DFT results

Formula & System & Functional & Remark & Result \\
\hline
In-Zn-O in the amorphous phase (In:Zn at. ratio 2:1) & In atom (neighbours O at 2.09, 2.13 and 2.15 Å; H at 2.02 Å; nearest metal Zn at 2.96 Å; 1.73 Å from the defect) with the most spin in its sphere at an O vacancy holding one H (charge 0; as H on metal; the missing O was bonded to 3 In; nearest metals In at 1.7 Å, Zn at 2.4 Å, In at 2.5 Å, Zn at 2.5 Å and Zn at 3.2 Å) & LAK on r²SCAN geometries & a learned potential made the glass; the structure isn't a minimum in HSE06; it may ionize in a larger cell; this form is never the stable one in HSE06 & net s spin on the atom (in its PAW sphere) 0.115 electrons; net p spin on the atom (in its PAW sphere) 0.113 electrons; net d spin on the atom (in its PAW sphere) 0.000 electrons \\
amorphous In-Ga-Zn oxide (In:Ga:Zn = 2:1:2) & O atom (neighbours Ga at 1.85 Å (which has 4 O), Zn at 1.94 Å (4 O), In at 2.31 Å (7 O), In at 2.48 Å (6 O); 2.56 Å from the defect) at interstitial H (charge 0; as H on metal; nearest metals Zn at 1.7 Å, Zn at 2.8 Å, Ga at 2.9 Å, In at 3.2 Å and In at 3.3 Å) & HSE06 on r²SCAN geometries & a learned potential made the glass; the structure isn't a minimum in HSE06; this form is never the stable one in HSE06 & net s spin on the atom (in its PAW sphere) 0.004 electrons; net p spin on the atom (in its PAW sphere) 0.087 electrons \\
non-crystalline InGaZnO4 formed by cooling at 270 kelvin per picosecond & Ga atom (neighbours O at 1.83, 1.85, 1.87 and 1.93 Å; nearest metal Zn at 3.19 Å; 2.29 Å from the defect) at interstitial H (charge 0; as H on metal; nearest metals Zn at 1.8 Å, Ga at 2.3 Å, Zn at 2.4 Å, Ga at 2.5 Å and Ga at 3.3 Å) & LAK on r²SCAN geometries & a learned potential made the glass; the structure isn't a minimum in HSE06; this form is never the stable one in HSE06 & net s spin on the atom (in its PAW sphere) -0.004 electrons; net p spin on the atom (in its PAW sphere) -0.006 electrons; net d spin on the atom (in its PAW sphere) 0.000 electrons \\
In-Ga-O in the amorphous phase (In:Ga at. ratio 1:1) & O atom (neighbours Ga at 1.84 Å (which has 3 O), Ga at 1.88 Å (4 O), In at 2.10 Å (5 O); 3.09 Å from the defect) at an O vacancy (charge +1; the missing O was bonded to 3 Ga; nearest metals Ga at 1.8 Å, Ga at 2.5 Å, Ga at 2.7 Å, In at 3.0 Å and Ga at 3.3 Å) & LAK on r²SCAN geometries & a learned potential made the glass; it may ionize in a larger cell; this form is never the stable one in HSE06 & net s spin on the atom (in its PAW sphere) 0.009 electrons; net p spin on the atom (in its PAW sphere) 0.036 electrons \\
amorphous In-Ga-Zn oxide (In:Ga:Zn = 1:3:2) & Ga atom (neighbours O at 1.86, 1.86 and 1.87 Å; H at 1.60 Å; nearest metal Zn at 2.84 Å; 1.6 Å from the defect) at an O vacancy holding two H (charge +1; as one H on metal and a hydroxyl; the missing O was bonded to 2 Ga and 2 Zn; nearest metals Zn at 1.7 Å, Ga at 1.9 Å, Ga at 2.3 Å, Zn at 2.5 Å and Ga at 3.4 Å) & LAK on r²SCAN geometries & a learned potential made the glass; it may ionize in a larger cell; this form is never the stable one in HSE06 & net s spin on the atom (in its PAW sphere) 0.025 electrons; net p spin on the atom (in its PAW sphere) 0.025 electrons; net d spin on the atom (in its PAW sphere) 0.003 electrons \\
amorphous multicomponent oxide with In, Ga and Zn cations in a mole ratio of 1:2:1 & O atom (neighbours Ga at 1.94 Å (which has 5 O), Zn at 2.05 Å (4 O), Zn at 2.15 Å (4 O), In at 2.34 Å (6 O); 2.47 Å from the defect) at interstitial H (charge 0; as H on metal; nearest metals Zn at 1.7 Å, Ga at 2.5 Å, Ga at 2.8 Å, Ga at 2.9 Å and In at 2.9 Å) & HSE06 on r²SCAN geometries & a learned potential made the glass; this form is never the stable one in HSE06 & net s spin on the atom (in its PAW sphere) 0.004 electrons; net p spin on the atom (in its PAW sphere) 0.097 electrons \\
In-Zn-O in the amorphous phase (In:Zn at. ratio 1:2) & O atom (neighbours Zn at 1.89 Å (which has 4 O), In at 2.04 Å (5 O), In at 2.17 Å (5 O); 2.78 Å from the defect) at an O vacancy (charge +1; the missing O was bonded to 3 In and 2 Zn; nearest metals Zn at 1.8 Å, In at 2.2 Å, In at 2.4 Å, Zn at 2.5 Å and In at 2.7 Å) & HSE06 on r²SCAN geometries & a learned potential made the glass; it may ionize in a larger cell; this form is never the stable one in HSE06 & net s spin on the atom (in its PAW sphere) 0.003 electrons; net p spin on the atom (in its PAW sphere) 0.034 electrons \\
Ga-Zn-O in the amorphous phase (Ga:Zn at. ratio 1:5) & Zn atom (neighbours O at 1.93, 1.97 and 2.03 Å; nearest metal Zn at 2.80 Å; 1.5 Å from the defect) with the most spin in its sphere at an O vacancy (charge +1; the missing O was bonded to 4 Zn; nearest metals Zn at 1.5 Å, Zn at 2.0 Å, Zn at 2.0 Å, Zn at 2.9 Å and Zn at 3.5 Å) & LAK on r²SCAN geometries & a learned potential made the glass; this form is never the stable one in HSE06 & net s spin on the atom (in its PAW sphere) 0.031 electrons; net p spin on the atom (in its PAW sphere) 0.045 electrons; net d spin on the atom (in its PAW sphere) 0.014 electrons \\
Ga-Zn-O in the amorphous phase (Ga:Zn at. ratio 1:1) & Zn atom (neighbours O at 1.91 and 1.92 Å; nearest metal Ga at 2.66 Å; 2.25 Å from the defect) with the most spin in its sphere at an O vacancy holding one H (charge 0; as H on metal; the missing O was bonded to 2 Ga and 2 Zn; nearest metals Zn at 1.9 Å, Ga at 2.1 Å, Ga at 2.1 Å, Zn at 2.3 Å and Zn at 3.2 Å) & HSE06 on r²SCAN geometries & a learned potential made the glass; this form is never the stable one in HSE06 & net s spin on the atom (in its PAW sphere) 0.099 electrons; net p spin on the atom (in its PAW sphere) 0.074 electrons; net d spin on the atom (in its PAW sphere) 0.007 electrons \\
In-Zn-O in the amorphous phase (In:Zn at. ratio 1:5) & Zn atom (neighbours O at 1.91, 1.94, 1.99 and 2.00 Å; nearest metal Zn at 2.88 Å; 5.05 Å from the defect) at an O vacancy (charge +1; the missing O was bonded to 4 Zn; nearest metals Zn at 1.9 Å, Zn at 1.9 Å, Zn at 2.0 Å, Zn at 2.1 Å and Zn at 3.5 Å) & LAK on r²SCAN geometries & a learned potential made the glass; it may ionize in a larger cell; this form is never the stable one in HSE06 & net s spin on the atom (in its PAW sphere) 0.004 electrons; net p spin on the atom (in its PAW sphere) 0.005 electrons; net d spin on the atom (in its PAW sphere) 0.003 electrons \\
amorphous Ga-Zn oxide (Ga:Zn = 1:2) & Zn atom (neighbours O at 1.93, 1.97 and 2.02 Å; H at 2.25 Å; nearest metal Zn at 2.89 Å; 2.18 Å from the defect) at an O vacancy holding one H (charge 0; as H on metal; the missing O was bonded to 1 Ga and 3 Zn; nearest metals Ga at 1.8 Å, Zn at 2.1 Å, Zn at 2.2 Å, Zn at 3.0 Å and Ga at 3.3 Å) & r²SCAN & a learned potential made the glass; this form is never the stable one in HSE06 & net s spin on the atom (in its PAW sphere) 0.018 electrons; net p spin on the atom (in its PAW sphere) 0.014 electrons; net d spin on the atom (in its PAW sphere) 0.015 electrons \\
amorphous multicomponent oxide with In, Ga and Zn cations in a mole ratio of 4:1:1 & O atom (neighbours In at 2.07 Å (which has 6 O), In at 2.16 Å (4 O), In at 2.28 Å (6 O), In at 2.51 Å (6 O); 3.25 Å from the defect) at an O vacancy (charge +1; the missing O was bonded to 2 In and 1 Ga; nearest metals In at 1.9 Å, In at 2.0 Å, Ga at 2.8 Å, In at 3.2 Å and In at 4.0 Å) & r²SCAN & a learned potential made the glass; it may ionize in a larger cell; this form is never the stable one in HSE06 & net s spin on the atom (in its PAW sphere) 0.004 electrons; net p spin on the atom (in its PAW sphere) 0.038 electrons \\